Simulation summary

With DFT (r2SCAN), we obtain for the (100) Rb$_{2}$NaHgF$_{6}$ surface in No. 87 (film thickness 9.2 Å) a workfunction of 7.39 eV. Calculations on La2SiO5 in P21/c with SevenNet-l3i5 (machine-learned potential) yield an enthalpy of formation of -3.35 eV/atom.